compound & space group & method & magnetization M [μ_B/atom] \\
\hline
Mn$_3$V$_2$Sr$_5$O$_{15}$ & #1 & r2SCAN & 0.04 \\